First-principles data

r2SCAN meta-GGA run on Cs2Li2SnO4 (100) (P-1) finished: γ_surf = 0.39 J/m^2
r2SCAN+rVV10 run on In2TeSe2 (I41md), (110) surface finished: γ_surf = 0.51 J/m^2
r2SCAN meta-GGA run on GeBrCl (11-20) (P3m1) (remark: perhaps lowered by a distortion) finished: γ_surf = 0.03 J/m^2
r2SCAN meta-GGA run on Sc4Ru5In (0001) (R-3m) finished: γ_surf = 2.02 J/m^2
r2SCAN meta-GGA run on Li3BaYCd2Sb4 (0001) (P3m1) (remark: may be polar) finished: γ_surf = 0.47 J/m^2
r2SCAN meta-GGA run on PdCuGe (0001) (P-62m) finished: γ_surf = 1.00 J/m^2
r2SCAN meta-GGA run on Li5Pd2As (001) (P4/mmm) finished: γ_surf = 0.53 J/m^2
r2SCAN+U run on MgFeScO4 (11-20) (R3m) finished: γ_surf = 1.41 J/m^2
r2SCAN meta-GGA run on Sc3ZrTc8 (11-22) (P3m1) finished: γ_surf = 2.53 J/m^2
r2SCAN meta-GGA run on Ir3Si2 (01-12) (R-3c) finished: γ_surf = 1.71 J/m^2
r2SCAN+D4 run on (BF3)(SOF2)(CF4)2 (1-10) (P1) finished: γ_surf = 0.06 J/m^2
r2SCAN meta-GGA run on NaLiYScSeS3 (11-20) (R3m) finished: γ_surf = 0.84 J/m^2
r2SCAN meta-GGA run on AcBeSi (20-23) (P63/mmc) finished: γ_surf = 1.13 J/m^2
r2SCAN meta-GGA run on Sc3CoGa2Al9 (100) (P4/mmm), non-spin-polarized finished: γ_surf = 1.57 J/m^2
r2SCAN meta-GGA run on TbInF4 (001) (Cm) (remark: may be polar) finished: γ_surf = 1.48 J/m^2
DFT (PBEsol) run on Hf4InGaC2 (P-6m2), (20-21) surface finished: γ_surf = 2.14 J/m^2